Simulation summary

At the r2SCAN-D4//ωB97X-D3(BJ) level, the gas-phase ion-pair formation e⁻ + MnEt(CO)4 → Mn(CO)4⁻ + C2H5⁺ + e⁻ (remark: not checked against measurements) shows a thermodynamic threshold energy at 0 K of 8.26 eV.
At the PBE0-D3(BJ)//ωB97X-D3(BJ) level, the gas-phase dissociative ionization e⁻ + Co(acac)(C2H4) → Co(C2H4)⁺ + acac + 2 e⁻ (acac: acetylacetonato) (remark: not checked against measurements) shows a thermodynamic threshold energy at 0 K of 10.76 eV.
According to CCSD(T)//ωB97X-D3(BJ), dissociative electron attachment to gas-phase MoCl5(NH2) producing MoCl5⁻ and NH2 (remark: not checked against measurements; some of this molecule's thresholds have a large triples correction) has a thermodynamic threshold energy at 0 K of -2.58 eV.
At the r2SCAN-D4//ωB97X-D3(BJ) level, the gas-phase dissociative ionization e⁻ + Ti(OMe)4(OMe2) → Ti(OMe)3(OMe2)⁺ + OCH3 + 2 e⁻ (remark: not checked against measurements) shows a thermodynamic threshold energy at 0 K of 8.71 eV.
At the B2GP-PLYP-D3(BJ)//ωB97X-D3(BJ) level, the gas-phase dissociative electron attachment e⁻ + Ti(vinyl)(NMe2)3 → Ti(vinyl)(NMe2)2⁻ (rearranged) + NMe2 (remark: not checked against measurements) shows a thermodynamic threshold energy at 0 K of 3.52 eV.
According to r2SCAN-D4//ωB97X-D3(BJ), the gas-phase dissociative ionization e⁻ + VCl3(NEt2) → VCl2(NEt2) + Cl⁺ + 2 e⁻ (remark: not checked against measurements; a structure keeps a stray imaginary mode) has a thermodynamic threshold energy at 0 K of 16.77 eV.
At the r2SCAN-D4//ωB97X-D3(BJ) level, the gas-phase dissociative electron attachment e⁻ + Hf(OMe)4(SMe2) → Hf(OMe)3(SMe2) + OCH3⁻ (remark: not checked against measurements) shows a thermodynamic threshold energy at 0 K of 3.47 eV.
At the CCSD(T)//ωB97X-D3(BJ) level, the gas-phase ion-pair formation e⁻ + SbMe2(NHtBu) → SbMe2⁻ + NHtBu⁺ (rearranged) + e⁻ (remark: not checked against measurements) shows a thermodynamic threshold energy at 0 K of 6.73 eV.
According to r2SCAN-D4//ωB97X-D3(BJ), the gas-phase dissociative electron attachment e⁻ + ScH(OiPr)2 → Sc(OiPr)2⁻ + H (remark: not checked against measurements) has a thermodynamic threshold energy at 0 K of 2.43 eV.
According to ωB97M-V//ωB97X-D3(BJ), the gas-phase ion-pair formation e⁻ + Nb(O)H(OiPr)2 → NbH(OiPr)2⁺ + O⁻ + e⁻ (remark: not checked against measurements) has a thermodynamic threshold energy at 0 K of 12.40 eV.
At the ωB97M-V//ωB97X-D3(BJ) level, the gas-phase channel e⁻ + MoO2Cl2·C4H8O → MoO2Cl2⁺ + C4H8O + 2 e⁻ (thf: tetrahydrofuran) (remark: not checked against measurements) shows a thermodynamic threshold energy at 0 K of 12.25 eV.
According to B2GP-PLYP-D3(BJ)//ωB97X-D3(BJ), the gas-phase dissociative ionization e⁻ + Cu(OH)(iPr-amd) → Cu(OH)⁺ + iPr-amd + 2 e⁻ (iPr-amd: N,N'-diisopropylacetamidinato) (remark: not checked against measurements) has a thermodynamic threshold energy at 0 K of 11.80 eV.
According to CCSD(T)//ωB97X-D3(BJ), the gas-phase ion-pair formation e⁻ + HfCl2(NEtMe) → HfCl(NEtMe)⁺ (rearranged) + Cl⁻ + e⁻ (remark: not checked against measurements) has a thermodynamic threshold energy at 0 K of 7.85 eV.
According to ωB97M-V//ωB97X-D3(BJ), the gas-phase dissociative electron attachment e⁻ + MoCl5(hmds) → MoCl5 + hmds⁻ (hmds: bis(trimethylsilyl)amido) (remark: not checked against measurements) has a thermodynamic threshold energy at 0 K of -1.27 eV.
At the r2SCAN-D4//ωB97X-D3(BJ) level, the gas-phase dissociative electron attachment e⁻ + PdCl2(tmeda) → PdCl2⁻ + tmeda (tmeda: tetramethylethylenediamine) (remark: not checked against measurements) shows a thermodynamic threshold energy at 0 K of -0.54 eV.
At the CCSD(T)//ωB97X-D3(BJ) level, the gas-phase dissociative electron attachment e⁻ + GaMe2(tBu) → GaMe2 + tBu⁻ (remark: not checked against measurements) shows a thermodynamic threshold energy at 0 K of 2.87 eV.